| Formula | Symmetry | System | Theory | Result |
|---|---|---|---|---|
| Al1 Hf3 Ru4 | #166 | neutral V_Ru defect (14-fold site), periodic cell with 32 atoms | DFT-r2SCAN | D(E) averaged from about 0.4 eV below to about 0.4 eV above EF 0.414 states/eV per atom |
| Ba2 Pt3 Si4 Zn1 | #21 | - | DFT-PBEsol | D(E) averaged from about 0.4 eV below to about 0.4 eV above EF 0.470 states/eV per atom |
| Ti3AlC | Pm-3m | - | vdW-DF2 | D(E) averaged from about 0.4 eV below to about 0.4 eV above EF 0.790 states/eV per atom |
| La2Ni2Ga | Cmmm | - | r2SCAN+rVV10 | D(E) averaged from about 0.4 eV below to about 0.4 eV above EF 0.724 states/eV per atom |
| Sr3Ti2AlO9 | P-3m1 | neutral O vacancy (next to 2 Ti), 45-atom cell | DFT-HSE06 | D(E) averaged from about 0.4 eV below to about 0.4 eV above EF 0.223 states/eV per atom |
| Cu2HgSnSe2Te2 | Fmm2 | - | DFT-HSE06 | D(E) averaged from about 0.4 eV below to about 0.4 eV above EF 0.046 states/eV per atom |
| alpha-MoB2 | - | C_B defect, sublattice concentration 1/16 | DFT-r2SCAN | D(E) averaged from about 0.4 eV below to about 0.4 eV above EF 0.443 states/eV per atom |
| Co4 In1 Se8 | #216 | neutral In_Co defect, periodic cell with 26 atoms | DFT (LDA) | D(E) averaged from about 0.4 eV below to about 0.4 eV above EF 0.709 states/eV per atom |
| Al5 As1 In1 N5 | #156 | - | vdW-DF3-opt1 | D(E) averaged from about 0.4 eV below to about 0.4 eV above EF 0.110 states/eV per atom |
| Au6 Mg1 | #123 | neutral V_Mg defect, periodic cell with 28 atoms | DFT-r2SCAN | D(E) averaged from about 0.4 eV below to about 0.4 eV above EF 0.253 states/eV per atom |
| Nb2Ir9Rh | P4/mmm | Au substituting for Ir (site 2 of 4), 11.1% Au | DFT-PBEsol | D(E) averaged from about 0.4 eV below to about 0.4 eV above EF 0.843 states/eV per atom |
| anti-ReO3-type Na3N | - | - | DFT-PBEsol | D(E) averaged from about 0.4 eV below to about 0.4 eV above EF 0.654 states/eV per atom |
| Al1 Mo6 Ti1 | #12 | neutral C_i defect, periodic cell with 24 atoms | TM | D(E) averaged from about 0.4 eV below to about 0.4 eV above EF 0.651 states/eV per atom |
| Bi2 Ga1 Zr6 | #189 | - | DFT-r2SCAN | D(E) averaged from about 0.4 eV below to about 0.4 eV above EF 0.423 states/eV per atom |
| Al3 Co2 Ti1 | #123 | neutral Ti_Al defect (8-fold site), periodic cell with 24 atoms | DFT-PBEsol | D(E) averaged from about 0.4 eV below to about 0.4 eV above EF 0.622 states/eV per atom |
| Ba1 Te4 U1 | #12 | - | DFT-PBEsol | D(E) averaged from about 0.4 eV below to about 0.4 eV above EF 1.190 states/eV per atom; DOS spin polarization near EF 86.55 % |